{"compound": "Sr4CuAg3Zn2", "space_group": "Cm, monoclinic", "system": "-1% isotropic strain within the (001) plane", "method": "PET-OMat-S (machine-learned potential)", "energy relative to the unstrained structure [meV/atom]": 1.093, "mean biaxial stress (tension positive) [GPa]": -0.610}
{"compound": "Ge4Si7C", "space_group": "P3m1", "system": "-0.75% biaxial strain in the (0001) plane", "method": "PBEsol", "energy relative to the unstrained structure [meV/atom]": 1.441, "mean biaxial stress (tension positive) [GPa]": -1.508}
{"compound": "W2MoSe6", "space_group": "P-6m2", "system": "+0.75% biaxial strain in the (0001) plane", "method": "LDA", "calculated minimum direct band gap [eV]": 1.300}
{"compound": "Mg2SnS4", "space_group": "Cmc21, orthorhombic", "method": "MACE-MPA-0 (machine-learned potential)", "E_f [eV per atom]": -0.92}
{"compound": "CrCo7", "space_group": "P4/mmm, tetragonal", "system": "(001) plane strained biaxially by +3%, remaining dimensions unchanged", "method": "r2SCAN", "remark": "doubtful", "energy relative to the unstrained structure [meV/atom]": 19.72, "mean biaxial stress (tension positive) [GPa]": 9.494}
{"compound": "Ti3MoCo2Si3", "space_group": "Amm2, orthorhombic", "system": "-2% isotropic strain within the (001) plane", "method": "HSE06", "calculated band gap Eg [eV]": 0.00}
{"compound": "SnFBr", "space_group": "P21/m", "method": "TASK", "effective mass of electrons [mₑ]": 0.32}
{"compound": "Mg7CuO8", "space_group": "P4/mmm, tetragonal", "method": "HISS", "magnetic moment per atom [Bohr magnetons per atom]": 0.06}
{"compound": "Mg4Sb2N", "space_group": "I4/mmm", "method": "LAK", "E_f [eV per atom]": -0.44}
{"compound": "Ti2GeN", "space_group": "P63/mmc, hexagonal", "method": "PBEsol", "V/N [Å3/atom]": 12.5}
{"compound": "Sr3Fe2O5", "space_group": "Cmmm, orthorhombic", "method": "SevenNet-l3i5 (machine-learned potential)", "V/N [Å3/atom]": 14.9}
{"compound": "Hg5S3Se2", "space_group": "Cm", "method": "Stillinger-Weber (force field)", "lowest q = 0 optical phonon frequency ν_opt (minus sign if imaginary) [cm-1]": 51.36}
{"compound": "C14H14Cl2N2OZn", "space_group": "P-1, triclinic", "system": "under 3 GPa", "method": "r²SCANh", "calculated band gap Eg [eV]": 2.43}
{"compound": "Fe2Co2Al", "space_group": "R-3m, rhombohedral", "method": "r2SCAN", "C13 [GPa]": 78.75, "C33 [GPa]": 362.6, "C44 [GPa]": 93.16, "maximum site-projected spin moment [μ_B]": 2.853, "local orbital moment on the most magnetic species [μ_B]": 0.043, "Poisson's ratio (Hill)": 0.244}
{"compound": "CsCl-type cobalt monosilicide", "system": "opposite spins on successive (110) layers", "method": "r2SCAN", "mean density of states in a window of roughly ±0.4 eV centred on EF [states/eV per atom]": 0.693, "maximum site-projected spin moment [μ_B]": 0.364}
{"compound": "Zr2Ta3NbN2", "space_group": "P4mm, tetragonal", "method": "PET-OMat-S (machine-learned potential)", "Voigt–Reuss–Hill shear modulus [GPa]": 72.57, "aggregate Young's modulus Y (VRH) [GPa]": 193.2, "C11 [GPa]": 270.6, "C12 [GPa]": 134.7, "C13 [GPa]": 147.4, "C33 [GPa]": 326.0}
{"compound": "TiVPb2S8", "space_group": "P-3m1, trigonal", "system": "in the TiVSn2S8 lattice", "method": "PBEsol+SOC", "mean density of states in a window of roughly ±0.4 eV centred on EF [states/eV per atom]": 0.390, "maximum site-projected spin moment [μ_B]": 1.121, "maximum magnitude of the site-projected orbital moment [μ_B]": 0.015}
{"compound": "ScRhSi", "space_group": "Pnma", "method": "r2SCAN", "E_f [eV per atom]": -1.19}
{"compound": "VZn3", "space_group": "P63/mmc, hexagonal", "system": "in the VAu3 lattice", "method": "r2SCAN", "average nearest-neighbour interatomic distance [Å]": 2.870, "mean Zn-site bond distance (CN = 12) [Å]": 2.891}
{"compound": "Co4CuAl3", "space_group": "R-3m, rhombohedral", "method": "r2SCAN", "mean density of states in a window of roughly ±0.2 eV centred on EF [states/eV per atom]": 0.557}
{"compound": "Ti2FePdSb2", "space_group": "I-42d, tetragonal", "system": "under 10 GPa", "method": "DD-RSH-CAM", "calculated band gap Eg [eV]": 1.01}
{"compound": "SrB2PtO6", "space_group": "R-3, rhombohedral", "system": "-1.2% isotropic strain within the (0001) plane", "method": "HSE06", "calculated band gap Eg [eV]": 4.16}
{"compound": "V5CoSi2", "space_group": "P-4m2, tetragonal", "method": "optB86b-vdW", "E_f [eV per atom]": -0.49}
{"compound": "Ta3CrAl2C2", "space_group": "P3m1, trigonal", "system": "+3% isotropic strain within the (0001) plane", "method": "LDA", "V/N [Å3/atom]": 13.6}